monoclinic TaVSi4 (tantalum vanadium silicide) (#3) / r²SCAN / shear modulus: 156 GPa / Young's modulus: 368 GPa / Poisson ratio: 0.18 / density: 7.04 g/cm³ / hydrostatic bulk modulus: 189 GPa / universal anisotropy index: 0.06
Ag8As (I4/mmm) / r²SCAN / unscreened plasma energy of free electrons: 5.07 eV / least unscreened plasma energy over polarisations: 4.94 eV / plasmonic quality −ε1/ε2 at 633 nm: 1.0 / sunlight absorbed by an opaque piece: 27 % / daylight through a 10 nm film: 31 % / width of hyperbolic range: 0.00 eV
trigonal CoAs2O6 (#162) / r²SCAN+U / electrons per atom (filled shells, Co 3d): 7.2 / band centre from the valence band top (filled shells, Co 3d): -2.15 eV / electrons per atom (filled shells, As 4s): 0.7 / band centre from the valence band top (filled shells, As 4s): -10.02 eV / electrons per atom (filled shells, As 4p): 1.2 / band centre from the valence band top (filled shells, As 4p): -5.93 eV
rhombohedral Mg-Ni-Sn compound Mg3Ni8Sn (#160) / r²SCAN / resistivity times mean free path along worst axis: 10.0 ×10⁻¹⁶ Ω m²